Simulation summary

According to r²SCAN, SrAuAl (space group Pnma, no. 62) has a V/N of 23.6 Å³/atom.

At the PET-MAD-S 1.6 (machine-learned potential) level, Ra2ZrO4 (space group I4/mmm, no. 139) shows a frequency of the lowest Γ-point optical mode (negative values denote imaginary frequencies) of 68.20 cm^-1.

According to r²SCAN, Mg6VZnO8 (space group P4/mmm, no. 123) (remark: doubtful) has a theoretical widest gap in the density of states around E_F of 1.968 eV.

At the GGA-PBEsol level, Ge7Si6C3 (space group R3m) shows a cell length a of 3.622 Å and a unit-cell parameter c of 73.00 Å.

At the GGA-PBEsol level, BaCuF6 (space group R-3m, no. 166) shows a theoretical band gap of 0.00 eV.

According to r²SCAN+rVV10, Au_Cu in CoCuIn2 (space group P4/mmm, no. 123) (1-in-8 replacement) has an energy of substitution of -0.19 eV.

According to Stillinger-Weber (force field), Cd8Zn2SeS7Te2 (space group C2, no. 5) has a shear sound speed (polycrystalline) of 2.494 km s⁻¹ and an elastic-constant Debye temperature T_D of 280.3 K.

According to GGA-PBEsol, Sr2PdZn3Ga4 (space group C222, no. 21) has an electronic density of states near the Fermi level (within about 0.4 eV) of 0.422 states/eV per atom.

At the GGA-PBEsol level, TaRuCu3Pt (space group R3m, no. 160) shows a crystal density of 13.91 g/cm³, a mean NN distance of 2.524 Å, a cell length a of 4.763 Å, a unit-cell parameter c of 12.17 Å, an average distance from Cu to its 6 nearest neighbors of 2.404 Å and an average distance from Pt to its 6 nearest neighbors of 2.450 Å.

According to HSE, a neutral P vacancy (site 1 of 2) in Cu3P2O8 (space group R3) (26-atom cell) (remark: not the ground state) has a theoretical E_gap (HOMO-LUMO) of 1.914 eV, a cell spin magnetic moment of 5 Bohr magnetons and a largest on-site spin moment of 0.783 Bohr magnetons.

According to LDA, the (1 0 0) surface of RuIr5 (space group Cmmm, no. 65) (film 3.8 angstroms in thickness) has a theoretical band gap of 0.00 eV.

According to r²SCAN, In2Ga2PSb3 (space group R-3m, no. 166) has a cell length a of 4.007 Å and a unit-cell parameter c of 41.49 Å.

At the GGA-PBEsol level, BaGd2O4 (space group Fd-3m, no. 227) shows a cell length a of 10.01 Å.

At the N12 level, a neutral In vacancy (site 2 of 3) in In3Ga3As4Sb2 (space group Pmm2) (24-atom cell, from the pure elements) (remark: doubtful: it includes the strain energy of another functional's geometry) shows a formation energy E_f of 1.97 eV.

According to PET-MAD-S 1.6 (machine-learned potential), Ba2Pt3Zn6 (space group P-62m) has a bulk modulus B of 57 GPa.

At the r²SCAN level, neutral Sc_Co in Sc2CoGa (space group P4/mmm, no. 123) (cell size N_atoms = 32) shows an average outward relaxation of the first-neighbor shell around the defect of 0.157 Å and a greatest distance moved by any host atom of 0.159 Å.